We ran RPBE on Nb at the Σ11 (113)[1-10] symmetric tilt grain boundary in fcc Rh (one solute atom per 0.84 nm²) (remark: the same calculation in r2SCAN missed its lab check) and found that its segregation energy from a substitutional site in bulk Rh (negative if bound) (most stable site) is -0.04 eV.
When Pt at the coincidence interface of Rh(111) with O-terminated α-quartz SiO2(0001) (substituting on the most open Rh site, one solute atom per 0.81 nm², matched at 13:4 surface cells, rotated by 13.9°, SiO2 strained by -1.5% and -1.5%) is calculated with r2SCAN (remark: not checked against measurements; an idealized interface, with no sites tried inside the SiO2), the segregation energy from a substitutional site in bulk Rh (negative if bound) is -0.14 eV.
When Ge at the Rh/TiN coincidence phase boundary with (111) planes facing each other and N-terminated TiN (interfacial solute density of one atom per 1.00 nm², 16:13 surface cells in coincidence at 13.9°, TiN side strained by -0.4% and -0.4%) is calculated with RPBE (remark: not checked against measurements; an idealized interface, with no sites tried inside the TiN), the segregation energy from a substitutional site in bulk Rh (negative if bound) (most stable site) is -0.19 eV.